Calculated properties

gaseous SiH2(NMe3) (name: dihydrido(trimethylamine)silicon) was studied in CCSD(T)//ωB97X-D3(BJ) (remark: not checked against measurements; the ion is at best metastable), where its E(neutral) − E(anion) at the optimised anion geometry (weakly bound fragments) equals 1.20 eV.
CH₃CH(CH₂)CH₃* dissociation to CH₃C(CH₂)CH₃* + H* on the CoAl(110) surface exposing both Al and Co was studied in rev-vdW-DF2 (remark: this method missed its lab check), where its forward barrier Ea,fwd, referenced to the adsorbed reactant equals 0.17 eV.